Simulation summary

HSE06 hybrid DFT gives CsAg4Cl7 (Immm) a sizes of the largest moments within atomic spheres (Ag) of 0.18 μB and a sizes of the largest moments within atomic spheres (Cl) of 0.10 μB. r2SCAN meta-GGA predicts that BaCa3Zn2 (P4mm) has a mean Bader charge (Ba) of 0.76 e, a mean Bader charge (Ca) of 1.06 e and a mean Bader charge (Zn) of -1.97 e. r²SCAN+U+rVV10 predicts that V$_{3}$SI$_{3}$Br$_{4}$ (Cm, no. 8) has a computed least direct gap of 0.73 eV and a computed band gap with spin-orbit coupling of 0.52 eV. r2SCAN meta-GGA predicts that Ti$_{2}$Sc$_{4}$Ge$_{3}$C$_{3}$ (C2/c, no. 15) has a states at the Fermi level per eV per atom of its element (Sc 3d) of 0.60, a states at the Fermi level per eV per atom of its element (Ti 3d) of 0.73, a states at the Fermi level per eV per atom of its element (Ge 4s) of 0.010, a states at the Fermi level per eV per atom of its element (Ge 4p) of 0.24 and a states at the Fermi level per eV per atom of its element (C 2p) of 0.044.